DFT results

[DD-PBE0 on HSE06 geometries] monoclinic ZrO2, La–vacancy complex (LaZr–VO), charge +2, spin 1/2, on the O site with 3 Zr at a mean 2.09 Å, about C1 symmetry, nucleus: O with 2 Zr at 1.98 to 2.19 Å and 1 La at 2.40 Å, 2.43 Å from the atom with the most spin: isotropic part of the ¹⁷O hyperfine tensor = -31.2 MHz, ¹⁷O dipolar hyperfine coupling T (A∥ = a_iso + 2T) = -33.3 MHz, e²qQ/h for ¹⁷O = -3.47 MHz, net spin within the atom's Voronoi cell = 0.204 electrons
[DD-PBE0 on HSE06 geometries] alpha-Al2O3 (R-3c), Hf–O complex (Hf_Al–O_i), charge +2, spin 1/2, about C1 symmetry, nucleus: O with 1 O at 1.35 Å, 1 Al at 1.78 Å and 1 Hf at 2.45 Å, part of the defect and with the most spin: isotropic part of the ¹⁷O hyperfine tensor = -52.7 MHz, ¹⁷O dipolar hyperfine coupling T (A∥ = a_iso + 2T) = -99.7 MHz, net spin within the atom's Voronoi cell = 0.534 electrons